Calculated properties

At the r2SCAN level, a near-interface Si dangling bond with three O neighbours in SiO₂ on the polar 4H-SiC surfaces (4.6 Å into the amorphous SiO2 from interface 1, the Si face, (0001), of 4H-SiC against SiO2, total charge 0, reaction: Si-F + H2O → Si-OH + HF) (remark: one path at one site in one model; not checked against measurements) shows an IS energy vs. isolated neutral passivated site + H₂O(g) of -0.27 eV and an energy of the final configuration relative to an isolated uncharged passivated centre and one H₂O molecule in vacuum of 0.15 eV.
According to r2SCAN+rVV10//rev-vdW-DF2, cyclo[CH2CHCHCHCHCH] adsorbed on Co(0001) (remark: the same calculation in rev-vdW-DF2 missed its lab check) has a ΔE_form (ref. CH₄(g) and H₂(g)) of 5.60 eV.
According to ωB97M-V//ωB97X-D3(BJ), the gas-phase dissociation TiCpBr3 → TiCpBr2 + Br (remark: not checked against measurements) has a 0 K bond dissociation energy of 2.64 eV.
According to r2SCAN on HSE06 geometries, Ir in an interstitial position in α-quartz SiO₂ (charge +1, spin 1, about C2 symmetry, nucleus: O with 2 Si at 1.61 to 1.62 Å, 3.59 Å from the atom with the most spin, mean of 2 alike) has a quadrupolar coupling constant χ of oxygen-17 of -5.10 MHz and a Voronoi spin population of the atom of 0.003 electrons.
At the harmonic transition-state theory on RPBE//rev-vdW-DF2 level, the reaction SiF(CH3)2* → SiFCH3* + CH3* on Ir(111) shows a log10 of the forward rate coefficient in s⁻¹ at 200 °C of 7.2, a log10 of the forward rate coefficient in s⁻¹ at 300 °C of 8.1, a log10 of the forward rate coefficient in s⁻¹ at 400 °C of 8.6 and a log10 of the site-normalized backward rate constant in s⁻¹ at unit coverages, 300 °C of 4.3.
According to rev-vdW-DF2, CHCHO adsorbed on Mo(321) has a net atoms-in-molecules (AIM) charge of the adsorbate of -1.24 e, a ΔΦ_ads at an area of 1.11 nm² per adsorbate of -0.04 eV and a highest harmonic vibrational frequency of the adsorbate of 3026 cm^-1.
At the PBEsol level, vacancy-mediated Mn diffusion on the Au sublattice in face-centered cubic Au (path: the lowest for long-range travel) shows an Em of 0.83 eV.
At the r2SCAN level, an O atom (bonded to 3 Ga; 2.92 Å from the defect) at an O vacancy holding two H (charge +2; as one H on metal and a hydroxyl; the missing O was bonded to 2 In and 1 Ga; nearest metals Ga at 1.8 Å, In at 2.2 Å, In at 2.4 Å, Ga at 3.4 Å and Zn at 3.5 Å) in amorphous multicomponent oxide with In, Ga and Zn cations in a mole ratio of 3:1:2 (remark: not checked against measurements; a learned potential made the glass; without the cell's charged background, about 0.2 eV higher per unit of positive charge; with the core hole its sign may differ) shows a ΔEB(O 1s, initial state) with respect to the pristine-film O average of 0.90 eV and an O 1s BE shift (initial state only, same atom, defective minus pristine) of 0.09 eV.
According to r2SCAN+rVV10, isolated Ag atom on free-standing monolayer 1H-MoS₂ stretched biaxially by 6%, with two closest-spaced S vacancies on opposite faces (transition state for permeation through the layer) has a vertical distance from the sheet midplane of 0.00 Å, an atoms-in-molecules (AIM) charge on Ag of -0.34 e, a minimum Ag–Mo separation of 2.55 Å and a deformation energy, E_def, of the 2D sheet of 0.86 eV.
According to r2SCAN+rVV10, a free-standing (001) film of 4 cation layers cut from polar orthorhombic (Pca21) ZrO2 (polar axis c, with 2 H2O taken up on each face and 1 × (H⁺ taken off on the positive face and H⁺ added on the negative face) per 27 Å² cell) (remark: not checked against measurements) has an effective coordination number in cation layer 1, counted from the positively polarized surface of 6.7, an effective coordination number in cation layer 2, counted from the positively polarized surface of 6.7, an effective coordination number in cation layer 3, counted from the positively polarized surface of 6.7 and an effective coordination number in cation layer 4, counted from the positively polarized surface of 6.7.
At the r2SCAN+rVV10 level, HfCl₄ adsorbed on the clean m-HfO₂(1̄11) surface (molecularly adsorbed at 0.76 per nm²) (remark: partly dissociated, with a bond stretched by over 18%) shows a substrate deformation energy E_def,sub of 2.48 eV, an adsorbate preparation energy of 3.01 eV, an interaction energy of the strained adsorbate and surface in the distortion/interaction analysis of -8.97 eV, a nonlocal dispersion contribution to the adsorption energy of -0.70 eV, a ΔZPE of adsorption of 0.03 eV and a highest harmonic wavenumber of the adsorbate of 372 cm^-1.
At the ωB97M-V//r2SCAN+rVV10 with a CCSD(T) cluster correction level, the reaction Si-H* + SiH2Cl2 → Si-SiH2Cl* + HCl (ligand exchange on a hydrogen-ended surface) on dimerized Si₀.₅Ge₀.₅(100)-2×1 with one H adsorbed at each end of every dimer (slab model with a 1.22 nm² lateral cell) (remark: not checked against measurements; one random arrangement of the alloy) shows an energy of adsorption before reaction, with negative values for bound states of -0.36 eV, an energy of the separated products relative to the separated reactants of 0.60 eV, a product-complex energy relative to the separated reactants (products adsorbed, not yet desorbed) of 0.39 eV and an energy cost of desorbing the gaseous product from the surface of 0.21 eV.
According to optB88-vdW//rev-vdW-DF2, the reaction cyclo[CH(SiH)CHCHCHCH]* → cyclo[CH(Si)CHCHCHCH]* + H* on Si-terminated ZrSi2(021) (axes c < a < b) (remark: the same calculation in rev-vdW-DF2 missed its lab check; the barrier may be too low, as DFT didn't follow the whole path) has an activation barrier relative to the adsorbed reactant of 0.38 eV.
At the transition-state theory on r2SCAN+rVV10 level, the reaction MoF6 → MoF5* + F* at a full inhibitor layer of 3-hexyne (bound by hexyne → C6H9* + ½ H2; 3.4 per nm²) on bare W(110) (1.48 nm² cell, gas at 10 Pa) (remark: not checked against measurements; a product has no bond to the surface, and might desorb; each molecule is taken to wait as the bound ion; from a constrained structure, not a true saddle; its electronic state is in doubt; with estimated vibrations) shows a log10 of the backward rate constant (s⁻¹) at 400 °C of 9.0.
At the HISS level, N in an interstitial position in monoclinic Ga₂O₃ (total spin moment of 1 μB in the +4 charge state and 0 μB in the +3 charge state) (remark: the same atoms are lower as another defect; such values missed their lab check) shows a spectral width of the emission at T = 0 K (e⁻ capture, initial q = +4) of 0.71 eV.
According to r2SCAN, the 9 non-hydroxyl O atoms (those within 4 Å of the defect) at interstitial H (charge -1; as a hydroxyl; nearest metals Zn at 2.5 Å, In at 2.9 Å, Ga at 3.3 Å, Ga at 3.4 Å and Zn at 3.6 Å) in a-InGaZnO₄ at a low density of 4.75 g/cm³ (remark: not checked against measurements; a learned potential made the glass; it may ionize in a larger cell; metals trap two of the electrons, and in HSE06 such forms are almost never as stable as charge +1; without the cell's charged background, about 0.2 eV higher per unit of positive charge) has a site-averaged initial-state O 1s CLBE shift relative to the same sites without the defect of -0.04 eV.
At the r2SCAN+rVV10 level, H₂S on the bare p(2×2)-reconstructed Si(100) surface with buckled dimers (molecularly adsorbed at 0.85 per nm²) (remark: at best metastable, as a reacted form is lower in r2SCAN+rVV10) shows a shortest adsorbate–surface S–Si distance of 2.37 Å and a largest change in d(S–H) from the free to the adsorbed molecule of 0.033 Å.
According to r2SCAN with semicore states, a Zn atom (bonded to 5 O at 1.96 to 2.23 Å) in amorphous multicomponent oxide with In, Ga and Zn cations in a mole ratio of 2:2:1 (defect-free, melt-quenched sample 3) (remark: such values missed their lab check; a learned potential made the glass) has a zinc-67 quadrupolar coupling C_Q of -14.0 MHz.
According to ωB97M-V//ωB97X-D3(BJ), cleavage of free NiFCl⁺ into NiCl and F with the charge retained on the F fragment (remark: not checked against measurements; a ground state's spin is unsure; an electronic state is unsure) has a dissociation energy D_0 of 10.35 eV.
According to r2SCAN+rVV10, HCOOH over a complete fcc-hollow H adlayer on Ru(0001) (molecularly adsorbed at 0.99 per nm²) has a net QTAIM charge of the adsorbate of -0.03 e and a work function shift upon adsorption of -0.20 eV.
At the HSE06 on r2SCAN+rVV10 geometries level, polar orthorhombic (Pca21) Hf0.5Zr0.5O2 with Ti on 6.25% of the cation sites (clamped to the polar phase's (001) plane at +1% biaxial strain, in its own lowest orientation, one quasi-random Hf15Zr15Ti2O64 cell) (remark: not checked against measurements) shows a calculated bandgap energy (counting any defect levels) of 4.70 eV.
According to PBE0-D3(BJ)/SMD//B3LYP-D4 with 12 explicit outer waters, the aqueous half-reaction [RuO2(OH)(H2O)2]⁺ + H2O + 2 e⁻ ⇌ [Ru(OH)5(H2O)]⁻ (remark: the method's mean absolute error on like measurements is 0.19 V; a closed shell was kept, though an open one is lower) has a standard reduction potential vs. SHE of 1.02 V.
At the optB88-vdW//rev-vdW-DF2 level, a HCl adsorbate on Si-terminated CoSi₂(111) bearing 8.1 Cl atoms nm⁻² (slab area 1.12 × 10⁻¹⁴ cm² per cell) (remark: the same calculation in rev-vdW-DF2 missed its lab check on clean surfaces; the surface itself rearranges) shows an adsorption energy (negative values indicate binding) of -0.18 eV and a ΔΔE_ads vs. clean surface (positive = weaker binding) of 0.07 eV.
At the r2SCAN+rVV10 level, a surface Cu atom (bonded to 9 Cu, and to F of the adsorbate; level with the adsorbate-free surface's top heavy atom; one of 6 alike) beside reacted XeF2 (split into Xe (with no bond to the surface) and 2 × F (on Cu)) on bare Cu(111) slab (coverage = 1.14/nm2) (remark: other products may be lower) shows a minimum bond distance r_min(Cu–Cu) of 2.46 Å, a longest Cu–Cu bond of 2.65 Å and a bond length between surface Cu and adsorbate F of 2.05 Å.
According to ωB97M-V/SMD//B3LYP-D4 with 12 explicit outer waters, [Au(NO₃)(H₂O)] in water (linear, singlet, ligand bound by 1 O; ligand, in any protonation state: nitrate) has a total intrinsic atomic orbital (IAO) charge on the outer waters of 0.14 e.
At the DD-RSH-CAM level, C in an interstitial position in cubic BAs in F4̄3m (remark: a lower state may be missing; a charge may not be stable; this method missed its lab check) shows a (+/0) donor level above the valence band of 0.78 eV, a (+/0) donor level below the conduction band of 1.02 eV, a (0/−) acceptor level above the valence band of 1.01 eV and a (0/−) acceptor level below the conduction band of 0.78 eV.
According to PBEsol on rescaled r2SCAN geometries, a suspended 1.07 nm diameter [110]-oriented nanowire of RhSi in P2₁3 (46 atoms/cell, cell formula Rh₂₃Si₂₃, 300 K, I ∥ wire axis) (remark: not checked against measurements) has a ballistic quantum conductance at ΔEF = -0.2 eV of 0.910 G₀, a ballistic quantum conductance at ΔEF = -0.1 eV of 1.29 G₀, a ballistic quantum conductance at ΔEF = +0.1 eV of 1.43 G₀ and a ballistic quantum conductance at ΔEF = +0.2 eV of 1.15 G₀.
At the ωB97M-V/SMD//B3LYP-D4 level, the intermediate in the aqueous cleavage of the Si-O bond of Si(OH)-O at a bridgehead of the cage Si(OSiH2O)3SiH (a cluster model of SiO2) by water (3 further explicit waters, in pure water, associative path; at this point: adduct) shows a Wiberg bond order between the central Si and the leaving O of 0.58, a partial charge on the central Si from IAO population analysis of 1.87 e and an IAO charge on the leaving O of -1.02 e.
At the PBEsol on rescaled r2SCAN geometries level, interstitial F diffusion in NiAl in Pm3̄m (remark: not checked against measurements) shows an Em (3D diffusion, without ZPE) of 0.23 eV and a 3D diffusion barrier with r2SCAN zero-point correction of 0.21 eV.
According to r2SCAN on r2SCAN+rVV10 geometries, tantalum-doped 2H-MoS₂ (P63/mmc) at a doping concentration of 2.3×10²¹ cm⁻³ (12.5% of Mo sites) (neutral dopants periodically arranged in the layered bulk, cell fixed to the undoped r2SCAN+rVV10 one, spin-orbit interaction omitted) (remark: the same calculation in HSE06 missed its lab check) has a calculated Eg(charged) − Eg(neutral) for the undoped host with as many holes in jellium of 0.022 eV, an optical mass m_opt with the acceptors replaced by host atoms and jellium at the same hole count of 0.977 m₀ and an unscreened plasma frequency ħω_p (undoped host, same hole density, compensating jellium) of 1.80 eV.
At the r2SCAN level, interstitial O diffusion in CuAl₂ in I4/mcm (highest saddle point on the [001] migration path, O adjacent to 3 Al) shows a nearest O–Al separation of 1.76 Å, a shortest distance from O to any Al site of the undistorted host lattice of 1.47 Å and a jump length λ of the oxygen atom of 2.40 Å.
At the r2SCAN level, Mn on Ni's site in NiSi in Pnma shows a ΔV_rel, 192-site supercell of 1.3 Å³, a d_min(defect–Si) of 2.25 Å, an off-centre displacement of the Mn defect atom from its site of 0.06 Å, a Bader net charge of the manganese atom forming the defect of 0.04 e and a μ_Mn of the defect atom (local, > 0 if aligned with the cell moment) of 1.48 μ_B.